Formula & Symmetry & Method & Result \\
\hline
erbium aluminum garnet (ErAG) & - & DFT (r2SCAN) & me* 1.00 m0 \\
Sr2PtGa7 & No. 115 & DFT (r2SCAN) & CIELAB lightness L* 82; colour parameter a* -3; b* value 2; colour coordinate C* (CIELAB) 3 \\
Fe2RhPt2 & No. 12 & DFT (r2SCAN) & resistivity × MFP, worst axis 13.4 ×10⁻¹⁶ Ω m²; transport spin polarisation 48 % \\
Ra2OsO5(OH) & Cm & DFT (r2SCAN) & energy above the ground-state hull 0.0 meV atom⁻¹; cohesive energy per atom 5.02 eV per atom; calculated density 7.92 g/cm^3; E_form (SOC) -1.978 eV per atom \\
Zr2MnGe2 & No. 127 & DFT (r2SCAN) & absorption cross section per unit volume of a small sphere in water from 400 to 700 nm 13 μm²/μm³; absorption cross section per unit volume of a small sphere in water from 700 to 1350 nm 5.2 μm²/μm³ \\
NbNiSi2 & No. 129 & DFT (r2SCAN) & bulk modulus B0 184 GPa \\
yttrium dioxymonocyanamide & No. 164 & DFT (r2SCAN) & linear pressure coefficient of Eg 14.1 meV/GPa; calculated band-gap deformation potential dE_g/d ln V -1.82 eV; calculated V(∂Eg^dir/∂V) -2.05 eV; bulk modulus 129 GPa \\
Y2Zr3Rh2 & C2/m & DFT (r2SCAN) & shortest Zr–Rh distance 2.65 Å; shortest Y–Rh distance 3.09 Å \\